{"formula": "cubic Cs2NaCrCl6 (cesium sodium chromium chloride)", "sg": "Fm-3m, no. 225", "xc": "HSE06 with independent particles, at long wavelengths", "Δn(ω→0) (IPA on HSE06 bands)": 0.000, "independent-particle refractive index n(λ → ∞) from the HSE06 band structure": 1.73}
{"formula": "monoclinic KBiO2 (potassium bismuth oxide)", "sg": "C2/c, no. 15", "xc": "HSE06 with independent particles, at long wavelengths", "Δn(ω→0) (IPA on HSE06 bands)": 0.150, "independent-particle refractive index n(λ → ∞) from the HSE06 band structure": 1.97}
{"formula": "Cu2CdSiTeSe3", "sg": "Cm", "xc": "HSE06 with independent particles, at long wavelengths", "Δn(ω→0) (IPA on HSE06 bands)": 0.068, "independent-particle refractive index n(λ → ∞) from the HSE06 band structure": 2.71}
{"formula": "tetragonal CuZn2GaTe4 (copper zinc gallium telluride)", "sg": "I-42m, no. 121", "xc": "HSE06 with independent particles, at long wavelengths", "Δn(ω→0) (IPA on HSE06 bands)": 0.019, "independent-particle refractive index n(λ → ∞) from the HSE06 band structure": 2.81}
{"formula": "Mn(BF4)F", "sg": "C2/c", "xc": "HSE06 with independent particles, at long wavelengths", "Δn(ω→0) (IPA on HSE06 bands)": 0.022, "independent-particle refractive index n(λ → ∞) from the HSE06 band structure": 1.37}
{"formula": "tetragonal Sr3Al2O6 (strontium aluminum oxide)", "sg": "I4/mmm, no. 139", "expt.": "Sr3Al2O6 (phase not stated): refractive index 1.728 (at 589 nm)", "xc": "HSE06 with independent particles, at long wavelengths", "Δn(ω→0) (IPA on HSE06 bands)": 0.019, "independent-particle refractive index n(λ → ∞) from the HSE06 band structure": 1.78}
{"formula": "tetragonal HgCuAgSiS4", "sg": "I-4, no. 82", "xc": "HSE06 with independent particles, at long wavelengths", "Δn(ω→0) (IPA on HSE06 bands)": 0.084, "independent-particle refractive index n(λ → ∞) from the HSE06 band structure": 2.53}
{"formula": "cubic Cs2KCrCl6 (cesium potassium chromium chloride)", "sg": "Fm-3m, no. 225", "xc": "HSE06 with independent particles, at long wavelengths", "Δn(ω→0) (IPA on HSE06 bands)": 0.000, "independent-particle refractive index n(λ → ∞) from the HSE06 band structure": 1.68}
{"formula": "hexagonal CaIn2P2 (calcium indium phosphide)", "sg": "P63/mmc, no. 194", "xc": "HSE06 with independent particles, at long wavelengths", "Δn(ω→0) (IPA on HSE06 bands)": 0.141, "independent-particle refractive index n(λ → ∞) from the HSE06 band structure": 3.04}
{"formula": "InCr(BO3)2", "sg": "R-3", "xc": "HSE06 with independent particles, at long wavelengths", "Δn(ω→0) (IPA on HSE06 bands)": 0.084, "independent-particle refractive index n(λ → ∞) from the HSE06 band structure": 1.85}
{"formula": "monoclinic CoSeCl", "sg": "C2/m, no. 12", "xc": "HSE06 with independent particles, at long wavelengths", "Δn(ω→0) (IPA on HSE06 bands)": 0.279, "independent-particle refractive index n(λ → ∞) from the HSE06 band structure": 2.69}
{"formula": "tetragonal CoNa5O2Se", "sg": "P4/mmm, no. 123", "xc": "HSE06 with independent particles, at long wavelengths", "Δn(ω→0) (IPA on HSE06 bands)": 0.108, "independent-particle refractive index n(λ → ∞) from the HSE06 band structure": 1.88}
{"formula": "Ruddlesden–Popper Ti2Sr3O7", "xc": "HSE06 with independent particles, at long wavelengths", "Δn(ω→0) (IPA on HSE06 bands)": 0.030, "independent-particle refractive index n(λ → ∞) from the HSE06 band structure": 2.06}
{"formula": "triclinic AgSnF6 (silver tin fluoride)", "sg": "P-1, no. 2", "xc": "HSE06 with independent particles, at long wavelengths", "Δn(ω→0) (IPA on HSE06 bands)": 0.085, "independent-particle refractive index n(λ → ∞) from the HSE06 band structure": 1.49}
{"formula": "TiSn9O20", "sg": "C2/m", "xc": "HSE06 with independent particles, at long wavelengths", "Δn(ω→0) (IPA on HSE06 bands)": 0.100, "independent-particle refractive index n(λ → ∞) from the HSE06 band structure": 1.95}
{"formula": "trigonal SnSrTeO6", "sg": "P312, no. 149", "xc": "HSE06 with independent particles, at long wavelengths", "Δn(ω→0) (IPA on HSE06 bands)": 0.046, "independent-particle refractive index n(λ → ∞) from the HSE06 band structure": 1.76}